First-principles data

According to r2SCAN+rVV10, In₄Ca₅Cs₆Cl₂₀ in P1 has an energy of formation of -2.23 eV per atom.